Simulation summary

substitutional Pd on a top-layer Ti site of the Si/Ti-terminated C54 TiSi2(131) surface, crystal axes a, b, c in order of increasing length by rev-vdW-DF2 (remark: this method missed its lab check on pure metals) -> substitution energy E_sub (Pd on the Ti site, elemental solid reference states) -0.48 eV, segregation energy ΔE_seg referenced to a like site 4.6 Å beneath the surface (negative values favour this site) -1.69 eV